Simulation summary

a vacuum-separated HfO2 (-101) slab containing 8 cation layers and constructed from the monoclinic structure (space group P21/c) (H2O uptake: 5 per 35 Å² per face) was studied in r2SCAN+rVV10 (remark: not checked against measurements; some molecules are loosely bound and turn easily; sensitive to the arrangement of H), where its layer-resolved ECoN, cation layer 1 from the higher-E_vac surface equals 6.6, its layer-resolved ECoN, cation layer 2 from the higher-E_vac surface equals 6.8, its layer-resolved ECoN, cation layer 3 from the higher-E_vac surface equals 6.7, its layer-resolved ECoN, cation layer 4 from the higher-E_vac surface equals 6.8, its layer-resolved ECoN, cation layer 5 from the higher-E_vac surface equals 6.8 and its layer-resolved ECoN, cation layer 6 from the higher-E_vac surface equals 6.7.

a freestanding (111)-oriented Hf0.5Zr0.5O2 thin film 5 cation layers thick, cut from the ferroelectric orthorhombic Pca2_1 phase (c as the polar axis, Hf layers alternating with Zr layers, 45 Å² surface cell with 3 H2O added to each side and 1 H⁺ removed from the positive side and placed on the negative side) was studied in r2SCAN+rVV10 (remark: not checked against measurements), where its effective coordination number (ECoN) of cation layer 1 from the positive polar face equals 6.5, its effective coordination number (ECoN) of cation layer 2 from the positive polar face equals 6.7, its effective coordination number (ECoN) of cation layer 3 from the positive polar face equals 6.8, its effective coordination number (ECoN) of cation layer 4 from the positive polar face equals 6.8 and its effective coordination number (ECoN) of cation layer 5 from the positive polar face equals 6.6.

Within r2SCAN+rVV10, a vacuum-separated ZrO2 (111) slab containing 10 cation layers and constructed from the monoclinic structure (space group P21/c) (unpassivated) (remark: not checked against measurements) is found to have an effective coordination number (ECoN) of cation layer 1, counted from the surface (average of the two surfaces) of 5.5, an effective coordination number (ECoN) of cation layer 2, counted from the surface (average of the two surfaces) of 6.7, an effective coordination number (ECoN) of cation layer 3, counted from the surface (average of the two surfaces) of 6.7, an effective coordination number (ECoN) of cation layer 4, counted from the surface (average of the two surfaces) of 6.7 and an effective coordination number (ECoN) of cation layer 5, counted from the surface (average of the two surfaces) of 6.7.

Within r2SCAN+rVV10, a (001)-cut slab of alpha-PbO2-type TiO2 (Pbcn) with 5 cationic layers and vacuum on both sides (clean slab, indexed to a 4.5 × 5.5 × 4.9 Å bulk cell) (remark: not checked against measurements) is found to have an effective coordination number (ECoN) of cation layer 1, counted from the surface (average of the two surfaces) of 4.3, an effective coordination number (ECoN) of cation layer 2, counted from the surface (average of the two surfaces) of 5.7 and an effective coordination number (ECoN) of cation layer 3, counted from the surface (average of the two surfaces) of 5.4.

Within r2SCAN+rVV10, a freestanding 5-cation-layer (001) slab cleaved from bulk C2/m β-Ga2O3 (clean slab, indexed to a 12.2 × 3.0 × 5.8 Å bulk cell) (remark: not checked against measurements) is found to have a layer-resolved ECoN, cation layer 1 from the higher-E_vac surface of 3.9, a layer-resolved ECoN, cation layer 2 from the higher-E_vac surface of 4.8, a layer-resolved ECoN, cation layer 3 from the higher-E_vac surface of 4.9, a layer-resolved ECoN, cation layer 4 from the higher-E_vac surface of 4.4 and a layer-resolved ECoN, cation layer 5 from the higher-E_vac surface of 3.9.

Within r2SCAN+rVV10, a free-standing wurtzite (P6_3mc) ZnO(11-20) slab with 10 cation layers (HF uptake: 1 per 29 Å² per face) (remark: not checked against measurements) is found to have an effective coordination number (ECoN) of cation layer 1, counted from the surface (average of the two surfaces) of 3.4, an effective coordination number (ECoN) of cation layer 2, counted from the surface (average of the two surfaces) of 4.0, an effective coordination number (ECoN) of cation layer 3, counted from the surface (average of the two surfaces) of 4.0, an effective coordination number (ECoN) of cation layer 4, counted from the surface (average of the two surfaces) of 4.0 and an effective coordination number (ECoN) of cation layer 5, counted from the surface (average of the two surfaces) of 4.0.

a free-standing (0001) film of 6 cation layers cut from wurtzite (P63mc) AlN (2×2 cell, with 4 × (OH⁻ added on the positive face and H⁺ added on the negative face) per 33 Å² cell) was studied in r2SCAN+rVV10 (remark: not checked against measurements), where its effective coordination number (ECoN) of cation layer 1 from the positive polar face equals 5.3, its effective coordination number (ECoN) of cation layer 2 from the positive polar face equals 3.9, its effective coordination number (ECoN) of cation layer 3 from the positive polar face equals 4.0, its effective coordination number (ECoN) of cation layer 4 from the positive polar face equals 4.0, its effective coordination number (ECoN) of cation layer 5 from the positive polar face equals 4.0 and its effective coordination number (ECoN) of cation layer 6 from the positive polar face equals 4.0.

Within r2SCAN+rVV10, a free-standing (111) film of 4 cation layers cut from cubic (fluorite, Fm-3m) CeO2 (bare) (remark: not checked against measurements) is found to have an effective coordination number (ECoN) of cation layer 1, counted from the surface (average of the two surfaces) of 7.0 and an effective coordination number (ECoN) of cation layer 2, counted from the surface (average of the two surfaces) of 8.0.

Within r2SCAN+rVV10, free-standing GeO2 in the rutile structure (P42/mnm, (101) slab, thickness = 2 cation layers) (unpassivated) (remark: not checked against measurements; the film left that phase as it relaxed, and what it became depends on the search) is found to have an effective coordination number (ECoN) of cation layer 1, counted from the surface (average of the two surfaces) of 4.0.